Computed values

We ran r²SCAN on In2MnHfTiS6 (space group C2) (remark: doubtful: the gap is so narrow that the bands may be inverted) and found that its hole mass (harmonic mean over directions) is 0.318 m_e.